Simulation summary

r2SCAN meta-GGA predicts that Ta6WMo (I4/mmm) has a computed band gap of 0.00 eV.
HSE06 hybrid DFT gives Eu2BN2I (P21/m, No. 11) a computed band gap of 1.91 eV.